Q: What does r²SCAN give for a lattice N atom given an initial recoil energy in trisilicon tetranitride (β-Si3N4 structure, PKA off the threefold axes with 3 Si neighbors, 182-atom supercell, 0 K, recoil toward one neighbor at ~3° to that bond axis, 3° from the direction to a bonded neighbor, 90° from the c axis, impact parameter 0.1 Å with the Si atom 1.7 Å ahead, single trajectory, PKA energy 46.9 eV) (remark: not checked against measurements)?
A: The potential energy over the perfect crystal's (at the trajectory's highest frame) is 35.42 eV.